Simulation summary

| formula | symmetry | system | method | incompressibility [GPa] | expt. |
|---|---|---|---|---|---|
| wurtzite GaN | P63mc | - | PBE | 171 | bulk modulus 193 GPa (hexagonal, Voigt average of measured single-crystal stiffnesses) |
| OsRuAs4 | P2/m | - | PBE | 158 | - |
| ordered Li0.8Na0.2F | I4/mmm | - | PBEsol | 62 | - |
| Fe4CoNi | Pm | - | MEAM (force field) | 187 | - |
| MgAg2SiS4 | P1 | - | MACE-MPA-0 (machine-learned potential) | 55 | - |
| delta-titanium nitride | - | - | SevenNet-0 (machine-learned potential) | 296 | bulk modulus 318 GPa (rock-salt) |
| CoNiAl2 | Fm-3m | - | r2SCAN | 173 | - |
| AgLi | P4/mmm | - | PET-OMat-S (machine-learned potential) | 39 | - |
| Mn2CoNi | P4/mmm | - | MACE-MPA-0 (machine-learned potential) | 161 | - |
| γ-MoC | P-6m2 | - | r2SCAN | 364 | - |
| ordered MgS0.6Se0.4 | R3m | - | PET-OMat-S (machine-learned potential) | 50 | - |
| Al2PN | P-4m2 | - | r2SCAN | 130 | - |
| Si3As4 | P-43m | at the lattice parameters of Ge3As4 | r2SCAN+SOC | 47 | - |
| ordered GeTe0.5S0.5 | P4/mmm | - | r2SCAN | 58 | - |
| cubic aluminum nitride | F-43m | - | MACE-MPA-0 (machine-learned potential) | 206 | AlN (wurtzite, P63mc): bulk modulus 208 GPa |
| ordered Hf0.5Zr0.5O2 | Pmmn | - | PBEsol | 196 | - |